Calculated properties

r2SCAN+D3(BJ) predicts that an isolated sheet of GaInS2 (remark: doubtful) has an IP of 6.8 eV.
DFT (PBEsol) gives an isolated sheet of GaIn2Se3 (+1% uniaxial strain along the shortest lattice vector) an IP of 5.8 eV.
DFT-LDA predicts that a sheet of Sb2Ge2S5 has an IP of 5.6 eV.
DFT (PBE) gives an isolated sheet of Mo2SSe3 (+1.6% uniaxial strain along the shortest lattice vector) (remark: doubtful) an IP of 5.3 eV.
DFT-LDA predicts that an isolated sheet of MoWS4 (ε_biax = +1% in plane) has an IP of 6.1 eV.
DFT (PBE) gives an isolated sheet of SnZrS4 (ε_biax = -1% in plane) an IP of 6.5 eV.
PBE0@PBE predicts that a sheet of LuInAsCl (remark: doubtful) has an IP of 5.6 eV.
DFT (PBEsol) predicts that an isolated sheet of GaInSSe (remark: doubtful) has an IP of 5.8 eV.
SCAN gives an isolated sheet of MoTe2 (molybdenum ditelluride) an IP of 5.0 eV.
DFT (PBEsol) predicts that an isolated sheet of Bi3SbTe6 (ε_biax = +0.5% in plane) has an IP of 5.3 eV.
SCAN gives a sheet of CdCl2 an IP of 8.4 eV.
r2SCAN meta-GGA predicts that an isolated sheet of MoWS3Se (remark: doubtful) has an IP of 6.1 eV.
HSEsol predicts that an isolated sheet of ScSbSeTe2 (remark: doubtful) has an IP of 6.3 eV.
DFT (PBE) predicts that an isolated sheet of AsSbSTe2 (ε_biax = +3.2% in plane) (remark: doubtful) has an IP of 6.0 eV.
PBE+SOC gives an isolated sheet of SnSSe (ε_biax = +6% in plane) (remark: doubtful) an IP of 6.5 eV.
DFT (PBE) predicts that an isolated sheet of WSe2 (tungsten diselenide) has an IP of 5.1 eV.
DFT-LDA gives an isolated sheet of Sn2Pb2I7Br (ε_biax = +4% in plane) (remark: doubtful) an IP of 6.5 eV.
DFT (PBEsol) gives an isolated sheet of GeCrTe3 an IP of 4.9 eV.
DFT (PBEsol) predicts that an isolated sheet of In2TeSe (ε_biax = +1.5% in plane) (remark: doubtful) has an IP of 5.5 eV.
r2SCAN meta-GGA gives a sheet of BiSbI6 (+2% uniaxial strain along a shortest lattice vector, other dimensions held) an IP of 6.6 eV.
DFT (PBE) predicts that a sheet of GeO has an IP of 5.6 eV.
DFT (PBEsol) gives an isolated sheet of TiZrS6 (ε_biax = +1.5% in plane) (remark: doubtful) an IP of 5.8 eV.
r2SCAN meta-GGA predicts that a sheet of GaSe (-1% uniaxial strain along a shortest lattice vector) has an IP of 6.1 eV.
DFT (PBEsol) predicts that an isolated sheet of MoTe4Br (uniaxially strained in-plane by -1%, normal to a shortest lattice vector) has an IP of 5.1 eV.
DFT (PBEsol) predicts that a sheet of MoO2 has an IP of 6.7 eV.
PBE+D4 predicts that a sheet of Sb2Te3 (-1% biaxial strain in its plane) has an IP of 4.8 eV.
DFT (PBE) predicts that an isolated sheet of Al3Se2S has an IP of 5.9 eV.
WC predicts that a sheet of GeBiSbTe4 (+2% biaxial strain in its plane) (remark: doubtful) has an IP of 4.8 eV.
HSE06@PBE predicts that an isolated sheet of AsI3 (arsenic triiodide) has an IP of 6.5 eV.
PBE0@PBE gives an isolated sheet of Pt2SnS2Te3Se (uniaxial strain of +2.4% parallel to the shortest primitive vector, no Poisson relaxation) (remark: doubtful) an IP of 6.1 eV.
PBE+D3(BJ) gives a sheet of BiSbTe3 (+3% biaxial strain in its plane) an IP of 5.3 eV.
DFT (PBEsol) gives an isolated sheet of PtSe2 (platinum diselenide) (uniaxially strained in-plane by +1.2%, normal to a shortest lattice vector) an IP of 5.7 eV.